Relaxed structures from a DFT study of AlCl3 adsorbed on Al/Sc-terminated Al3Sc(111) precovered with 5.2 I per nm²

They can include metastable forms and reference structures, such as a clean host or a free molecule. Learned potentials proposed many of the starting structures, and made any amorphous part.

A slab (Al49Cl3I6Sc16), relaxed in rev-vdW-DF2 with the first 32 atoms held:
74
Lattice="11.5808 0 0 -5.7904 10.0292 0 0 0 25" pbc="T T F"
Sc 0 0 6
Al 2.895 0 6
Sc 5.79 0 6
Al 8.686 0 6
Al -1.448 2.507 6
Al 1.448 2.507 6
Al 4.343 2.507 6
Al 7.238 2.507 6
Sc -2.895 5.015 6
Al 0 5.015 6
Sc 2.895 5.015 6
Al 5.79 5.015 6
Al -4.343 7.522 6
Al -1.448 7.522 6
Al 1.448 7.522 6
Al 4.343 7.522 6
Al 1.448 0.836 8.364
Al 4.343 0.836 8.364
Al 7.238 0.836 8.364
Al 10.133 0.836 8.364
Sc 0 3.343 8.364
Al 2.895 3.343 8.364
Sc 5.79 3.343 8.364
Al 8.686 3.343 8.364
Al -1.448 5.85 8.364
Al 1.448 5.85 8.364
Al 4.343 5.85 8.364
Al 7.238 5.85 8.364
Sc -2.895 8.358 8.364
Al 0 8.358 8.364
Sc 2.895 8.358 8.364
Al 5.79 8.358 8.364
Al -1.473 4.187 10.676
Al 1.45 4.174 10.713
Al 4.344 4.176 10.741
Al 7.221 4.175 10.734
Al -2.88 6.7 10.724
Sc 0.017 6.666 10.729
Al 2.903 6.7 10.725
Al -4.361 9.186 10.713
Al 4.364 9.19 10.719
Al 0 1.7 10.815
Sc 2.895 1.652 10.751
Al 5.785 1.69 10.78
Sc 8.683 1.672 10.796
Sc 5.801 6.678 10.819
Al -1.441 9.178 10.799
Al 1.422 9.218 10.76
Al -1.476 2.596 13.137
Al 1.5 2.573 13.126
Al 4.333 2.628 13.13
Al -0.053 4.941 13.066
Sc -2.902 5.035 13.098
Sc 2.869 5.052 13.066
Al -1.444 7.516 13.126
Al 1.435 7.592 13.12
Al -2.935 9.936 13.078
Al 2.908 9.926 13.099
Al 7.196 2.635 13.165
Al -4.248 7.526 13.169
Al 4.271 7.521 13.158
Sc 5.784 10.025 13.152
Sc 5.769 0.037 13.255
Al 5.771 4.983 13.416
I 3.879 0.459 15.55
I 7.618 0.772 15.505
I -0.021 1.912 15.477
I 1.424 5.867 15.489
I 5.788 8.187 15.514
Cl -2.551 5.13 15.699
I 5.321 4.364 16.399
Al 7.667 4.825 17.445
Cl 8.345 3.1 18.469
Cl 7.633 6.639 18.531

A slab (Al49Cl3I6Sc16), relaxed in rev-vdW-DF2 with the first 32 atoms held:
74
Lattice="11.5808 0 0 -5.7904 10.0292 0 0 0 25" pbc="T T F"
Sc 0 0 6
Al 2.895 0 6
Sc 5.79 0 6
Al 8.686 0 6
Al -1.448 2.507 6
Al 1.448 2.507 6
Al 4.343 2.507 6
Al 7.238 2.507 6
Sc -2.895 5.015 6
Al 0 5.015 6
Sc 2.895 5.015 6
Al 5.79 5.015 6
Al -4.343 7.522 6
Al -1.448 7.522 6
Al 1.448 7.522 6
Al 4.343 7.522 6
Al 1.448 0.836 8.364
Al 4.343 0.836 8.364
Al 7.238 0.836 8.364
Al 10.133 0.836 8.364
Sc 0 3.343 8.364
Al 2.895 3.343 8.364
Sc 5.79 3.343 8.364
Al 8.686 3.343 8.364
Al -1.448 5.85 8.364
Al 1.448 5.85 8.364
Al 4.343 5.85 8.364
Al 7.238 5.85 8.364
Sc -2.895 8.358 8.364
Al 0 8.358 8.364
Sc 2.895 8.358 8.364
Al 5.79 8.358 8.364
Sc 2.87 1.647 10.713
Al 7.23 4.147 10.704
Al -1.47 4.164 10.724
Sc 5.784 6.643 10.746
Al -2.917 6.68 10.718
Al 2.897 6.652 10.725
Al -1.468 9.165 10.727
Al 1.429 9.192 10.704
Al -0.025 1.668 10.758
Al 5.77 1.676 10.755
Sc 8.662 1.666 10.809
Al 4.319 4.143 10.779
Al 1.428 4.184 10.79
Sc -0.011 6.687 10.809
Al -4.378 9.174 10.77
Al 4.328 9.193 10.792
Al 1.565 7.584 13.012
Al 1.429 2.546 13.073
Al 4.333 2.486 13.104
Al -1.421 2.612 13.111
Al 5.819 4.886 13.106
Sc 8.644 5.008 13.105
Al 4.354 7.54 13.103
Al -4.329 7.55 13.079
Al -2.89 9.98 13.06
Sc -0.024 9.997 13.092
Al -0.093 4.994 13.195
Al -1.569 7.5 13.172
Al 2.816 9.985 13.176
Sc -0.013 0.028 13.269
Sc 2.888 5.023 13.255
Al 7.163 2.519 13.368
I 1.847 0.804 15.503
I 4.732 5.903 15.486
I 1.089 4.965 15.616
I -0.463 8.566 15.552
I 3.971 10 15.615
Cl -2.923 5.444 15.687
I 6.592 2.274 16.291
Al 8.22 4.028 17.353
Cl -1.548 3.095 17.919
Cl 7.155 5.111 18.819

A slab (Al49Cl3I6Sc16), relaxed in rev-vdW-DF2 with the first 32 atoms held:
74
Lattice="11.5808 0 0 -5.7904 10.0292 0 0 0 25" pbc="T T F"
Sc 0 0 6
Al 2.895 0 6
Sc 5.79 0 6
Al 8.686 0 6
Al -1.448 2.507 6
Al 1.448 2.507 6
Al 4.343 2.507 6
Al 7.238 2.507 6
Sc -2.895 5.015 6
Al 0 5.015 6
Sc 2.895 5.015 6
Al 5.79 5.015 6
Al -4.343 7.522 6
Al -1.448 7.522 6
Al 1.448 7.522 6
Al 4.343 7.522 6
Al 1.448 0.836 8.364
Al 4.343 0.836 8.364
Al 7.238 0.836 8.364
Al 10.133 0.836 8.364
Sc 0 3.343 8.364
Al 2.895 3.343 8.364
Sc 5.79 3.343 8.364
Al 8.686 3.343 8.364
Al -1.448 5.85 8.364
Al 1.448 5.85 8.364
Al 4.343 5.85 8.364
Al 7.238 5.85 8.364
Sc -2.895 8.358 8.364
Al 0 8.358 8.364
Sc 2.895 8.358 8.364
Al 5.79 8.358 8.364
Al 0.01 1.668 10.74
Al 5.771 1.671 10.722
Al -1.479 4.176 10.691
Al 1.472 4.188 10.743
Al 7.236 4.168 10.708
Al 2.891 6.677 10.731
Al -4.381 9.198 10.717
Al -1.479 9.188 10.736
Al 1.4 9.196 10.69
Sc 2.9 1.651 10.785
Sc 8.673 1.672 10.789
Al 4.327 4.167 10.767
Al -2.908 6.704 10.787
Sc -0.002 6.663 10.765
Sc 5.784 6.672 10.758
Al 4.321 9.197 10.803
Al -1.397 2.575 13.039
Al 5.811 4.904 13.04
Al 7.118 2.466 13.143
Al 1.461 2.583 13.076
Al -0.029 4.923 13.072
Sc 8.662 4.988 13.124
Al -1.431 7.516 13.09
Al -4.376 7.608 13.109
Al 1.503 7.588 13.06
Al 4.336 7.56 13.122
Sc -0.034 9.985 13.125
Al 2.811 10.013 13.124
Sc -0.015 0.044 13.21
Sc 2.921 5.056 13.222
Al -2.861 9.936 13.18
Al 4.392 2.518 13.274
I 8.443 3.091 15.499
I 1.114 5.759 15.493
I 4.86 5.822 15.461
I -2.74 6.773 15.456
I 3.911 9.455 15.545
I 1.01 1.628 15.562
Al 4.018 0.385 15.69
Cl 0.337 9.646 15.666
Cl 4.441 2.535 15.988
Cl -2.54 9.636 17.531

A slab (Al49Cl3I6Sc16), relaxed in rev-vdW-DF2 with the first 32 atoms held:
74
Lattice="11.5808 0 0 -5.7904 10.0292 0 0 0 25" pbc="T T F"
Sc 0 0 6
Al 2.895 0 6
Sc 5.79 0 6
Al 8.686 0 6
Al -1.448 2.507 6
Al 1.448 2.507 6
Al 4.343 2.507 6
Al 7.238 2.507 6
Sc -2.895 5.015 6
Al 0 5.015 6
Sc 2.895 5.015 6
Al 5.79 5.015 6
Al -4.343 7.522 6
Al -1.448 7.522 6
Al 1.448 7.522 6
Al 4.343 7.522 6
Al 1.448 0.836 8.364
Al 4.343 0.836 8.364
Al 7.238 0.836 8.364
Al 10.133 0.836 8.364
Sc 0 3.343 8.364
Al 2.895 3.343 8.364
Sc 5.79 3.343 8.364
Al 8.686 3.343 8.364
Al -1.448 5.85 8.364
Al 1.448 5.85 8.364
Al 4.343 5.85 8.364
Al 7.238 5.85 8.364
Sc -2.895 8.358 8.364
Al 0 8.358 8.364
Sc 2.895 8.358 8.364
Al 5.79 8.358 8.364
Al 0.012 1.689 10.709
Al 5.793 1.659 10.707
Al 1.444 4.154 10.742
Al 4.36 4.15 10.742
Al 2.916 6.652 10.685
Al -4.345 9.207 10.669
Al -1.444 9.207 10.741
Al 4.349 9.189 10.683
Sc 2.9 1.676 10.814
Sc 8.685 1.671 10.789
Al -1.442 4.169 10.808
Al 7.254 4.177 10.8
Al -2.884 6.654 10.774
Sc 0.007 6.679 10.759
Sc 5.809 6.695 10.75
Al 1.458 9.183 10.793
Al -1.497 7.555 13.038
Al 4.284 7.566 12.988
Sc 11.575 0.001 13.051
Al -1.344 2.496 13.148
Al 7.118 2.513 13.118
Al 0.082 4.945 13.139
Sc 2.922 5.034 13.124
Al 5.763 4.998 13.105
Al 1.508 7.507 13.063
Al -4.298 7.597 13.093
Al -2.974 9.974 13.134
Al 2.937 10.004 13.083
Sc 5.743 0.016 13.17
Al 4.359 2.611 13.246
Al 1.409 2.546 13.259
Sc -2.881 5.004 13.322
I 6.846 6.094 15.443
I 1.642 9.122 15.424
I 8.722 2.843 15.488
I -0.963 6.079 15.489
I 3.899 0.177 15.586
Cl 2.976 5.679 15.62
Al 3.325 3.451 15.738
I 5.494 9.674 15.746
Cl 1.451 2.807 16.586
Cl 5.026 3.296 17.038

A slab (Al49Cl3I6Sc16), relaxed in rev-vdW-DF2 with the first 32 atoms held:
74
Lattice="11.5808 0 0 -5.7904 10.0292 0 0 0 25" pbc="T T F"
Sc 0 0 6
Al 2.895 0 6
Sc 5.79 0 6
Al 8.686 0 6
Al -1.448 2.507 6
Al 1.448 2.507 6
Al 4.343 2.507 6
Al 7.238 2.507 6
Sc -2.895 5.015 6
Al 0 5.015 6
Sc 2.895 5.015 6
Al 5.79 5.015 6
Al -4.343 7.522 6
Al -1.448 7.522 6
Al 1.448 7.522 6
Al 4.343 7.522 6
Al 1.448 0.836 8.364
Al 4.343 0.836 8.364
Al 7.238 0.836 8.364
Al 10.133 0.836 8.364
Sc 0 3.343 8.364
Al 2.895 3.343 8.364
Sc 5.79 3.343 8.364
Al 8.686 3.343 8.364
Al -1.448 5.85 8.364
Al 1.448 5.85 8.364
Al 4.343 5.85 8.364
Al 7.238 5.85 8.364
Sc -2.895 8.358 8.364
Al 0 8.358 8.364
Sc 2.895 8.358 8.364
Al 5.79 8.358 8.364
Al 0.006 1.686 10.72
Al 5.808 1.691 10.726
Sc 8.704 1.651 10.729
Al 1.471 4.178 10.716
Al 4.328 4.173 10.713
Al -4.339 9.194 10.735
Al -1.468 9.191 10.737
Al 1.425 9.203 10.68
Al 4.345 9.189 10.71
Sc 2.907 1.665 10.813
Al -1.474 4.206 10.759
Al 7.248 4.163 10.798
Al -2.9 6.707 10.785
Sc -0.002 6.689 10.796
Al 2.896 6.715 10.816
Sc 5.791 6.667 10.756
Sc 5.784 0.023 13.083
Sc 11.555 0.037 13.054
Al 1.379 2.506 13.142
Al 7.247 2.502 13.141
Al -1.459 2.576 13.118
Al 0.017 4.909 13.093
Al 5.758 4.912 13.083
Al -4.355 7.642 13.142
Al 1.42 7.615 13.147
Al 4.391 7.591 13.119
Al 2.836 9.96 13.08
Al 4.433 2.508 13.175
Sc 2.893 5.006 13.152
Al -1.483 7.654 13.172
Sc -2.908 5.049 13.254
Al -2.91 9.998 13.385
I 10.176 0.874 15.491
I 2.843 3.14 15.513
I 6.807 5.617 15.531
I -1.04 5.764 15.502
I 2.922 6.902 15.476
I 6.084 0.177 16.051
Cl -3.474 9.47 16.081
Al -1.842 9.705 17.538
Cl -1.513 7.876 18.555
Cl 3.633 1.377 18.756

A slab (Al49Cl3I6Sc16), relaxed in rev-vdW-DF2 with the first 32 atoms held:
74
Lattice="11.5808 0 0 -5.7904 10.0292 0 0 0 25" pbc="T T F"
Sc 0 0 6
Al 2.895 0 6
Sc 5.79 0 6
Al 8.686 0 6
Al -1.448 2.507 6
Al 1.448 2.507 6
Al 4.343 2.507 6
Al 7.238 2.507 6
Sc -2.895 5.015 6
Al 0 5.015 6
Sc 2.895 5.015 6
Al 5.79 5.015 6
Al -4.343 7.522 6
Al -1.448 7.522 6
Al 1.448 7.522 6
Al 4.343 7.522 6
Al 1.448 0.836 8.364
Al 4.343 0.836 8.364
Al 7.238 0.836 8.364
Al 10.133 0.836 8.364
Sc 0 3.343 8.364
Al 2.895 3.343 8.364
Sc 5.79 3.343 8.364
Al 8.686 3.343 8.364
Al -1.448 5.85 8.364
Al 1.448 5.85 8.364
Al 4.343 5.85 8.364
Al 7.238 5.85 8.364
Sc -2.895 8.358 8.364
Al 0 8.358 8.364
Sc 2.895 8.358 8.364
Al 5.79 8.358 8.364
Al -0.017 1.7 10.748
Al 5.797 1.708 10.733
Al 1.469 4.197 10.707
Al 4.328 4.195 10.715
Al -1.468 9.198 10.732
Al 1.415 9.191 10.684
Al 4.369 9.191 10.686
Sc 2.895 1.691 10.753
Sc 8.676 1.651 10.784
Al -1.487 4.2 10.775
Al 7.262 4.196 10.762
Al -2.898 6.721 10.772
Sc -0.015 6.675 10.798
Al 2.895 6.732 10.83
Sc 5.798 6.673 10.772
Al -4.323 9.193 10.75
Al 2.891 9.853 12.972
Sc 5.798 0.035 13.064
Sc 11.557 0.027 13.085
Al 1.397 2.519 13.093
Al 4.381 2.528 13.086
Al 0.002 4.896 13.094
Al 5.746 4.923 13.073
Al 2.886 0.012 13.195
Al 7.25 2.595 13.201
Al 10.073 2.58 13.199
Sc 2.888 5.008 13.163
Al 1.375 7.579 13.168
Al 4.412 7.568 13.191
Al -4.309 7.661 13.161
Al -1.49 7.668 13.224
Sc -2.927 5.095 13.273
I 2.883 3.049 15.506
I -1.044 5.741 15.532
I 2.844 6.885 15.5
I 6.696 1.061 15.572
I 10.666 1.156 15.566
I 6.776 5.403 15.803
Cl -3.176 8.988 16.455
Al -4.264 7.502 17.548
Cl 5.368 8.12 18.099
Cl -3.105 6.469 18.976

A slab (Al49Cl3I6Sc16), relaxed in rev-vdW-DF2 with the first 32 atoms held:
74
Lattice="11.5808 0 0 -5.7904 10.0292 0 0 0 27.5" pbc="T T F"
Sc 0 0 6
Al 2.895 0 6
Sc 5.79 0 6
Al 8.686 0 6
Al -1.448 2.507 6
Al 1.448 2.507 6
Al 4.343 2.507 6
Al 7.238 2.507 6
Sc -2.895 5.015 6
Al 0 5.015 6
Sc 2.895 5.015 6
Al 5.79 5.015 6
Al -4.343 7.522 6
Al -1.448 7.522 6
Al 1.448 7.522 6
Al 4.343 7.522 6
Al 1.448 0.836 8.364
Al 4.343 0.836 8.364
Al 7.238 0.836 8.364
Al 10.133 0.836 8.364
Sc 0 3.343 8.364
Al 2.895 3.343 8.364
Sc 5.79 3.343 8.364
Al 8.686 3.343 8.364
Al -1.448 5.85 8.364
Al 1.448 5.85 8.364
Al 4.343 5.85 8.364
Al 7.238 5.85 8.364
Sc -2.895 8.358 8.364
Al 0 8.358 8.364
Sc 2.895 8.358 8.364
Al 5.79 8.358 8.364
Al -0.013 1.697 10.736
Al 5.801 1.698 10.731
Al 1.467 4.192 10.707
Al 4.323 4.193 10.71
Al -4.324 9.196 10.739
Al -1.468 9.192 10.737
Al 1.423 9.185 10.685
Al 4.368 9.186 10.684
Sc 8.683 1.647 10.783
Sc 2.897 1.683 10.771
Al -1.479 4.193 10.767
Al 7.267 4.192 10.767
Al -2.895 6.715 10.77
Sc -0.011 6.672 10.791
Al 2.896 6.723 10.817
Sc 5.8 6.671 10.785
Al 2.895 9.864 12.978
Sc 5.801 0.029 13.061
Sc 11.562 0.024 13.069
Al 1.396 2.524 13.096
Al 4.392 2.53 13.097
Al 0.018 4.9 13.103
Al 5.762 4.911 13.097
Al 1.395 7.582 13.149
Al -1.483 2.575 13.19
Al 7.261 2.576 13.19
Sc 2.89 5.009 13.154
Sc -2.898 5.076 13.232
Al -4.325 7.649 13.192
Al 4.386 7.579 13.15
Al -1.474 7.654 13.187
Al -2.905 10.022 13.196
I 2.905 3.042 15.523
I -1.04 5.732 15.549
I 2.872 6.878 15.517
I 6.685 1.068 15.591
I 10.703 1.087 15.605
I 6.809 5.724 15.55
Cl -2.801 9.169 17.23
Al 2.903 0.032 19.115
Cl 3.773 1.899 19.41
Cl -3.857 9.088 20.675
